Calculated properties

When Pb substituting for Y in ThSi2-type YSi2 (space group I41/amd) (1 in 10) is calculated with DFT-PBEsol, the a-axis length is 3.948 Å, the cell parameter along the c axis is 14.60 Å, the mean distance between the dopant and its 12 nearest neighbours is 3.110 Å and the change in average atomic volume is 1.327 %.

We ran SG4 on the (010) surface of HgZnSe2 (space group Cm) (8.3 Å film) and found that its conduction band minimum below the vacuum level is 4.31 eV.

We ran DFT (r2SCAN) on CaCuSb (space group P6_3/mmc) and found that its density of states N(E) averaged over approximately EF ± 0.4 eV is 0.137 states/eV per atom.

When In substituting for Si in Ta2Si (space group I4/mcm) (25% In) is calculated with DFT-PBEsol, the density of states N(E) averaged over approximately EF ± 0.4 eV is 0.585 states/eV per atom.